an O vacancy with added H near the interface of monoclinic HfO2(001) on amorphous SiO2, 0.6 Å into the amorphous SiO2 from interface 1; HISS (remark: one site in one model; not checked against measurements); binding energy of H relative to a free H atom (positive if bound), charge state +1 before and after binding 3.71 eV; binding energy of H relative to a free H atom (positive if bound), charge state 0 before and after binding 1.88 eV
Mg on Ga's site with added H near the interface of Si3N4 on the polar faces of GaN, d = 5.9 Å into GaN, interface 1: Ga-polar GaN(0001)/Si$_{3}$N$_{4}$; HISS (remark: one site in one model; not checked against measurements); E$_{b}$ vs. free H atom (E$_{F}$ = E$_{V}$ of GaN, positive when bound) 4.39 eV; binding energy relative to an isolated H atom with the Fermi level at midgap of GaN (positive = bound) 2.37 eV; energy gain on capture of a neutral H atom from vacuum (Fermi level at the GaN conduction-band minimum, positive if exothermic) 0.34 eV